- gaseous pyrrole: binary-encounter-Bethe (BEB) theory on Hartree-Fock orbitals with an ωB97M-V threshold peak total electron-impact ionization cross section 10.9 Å²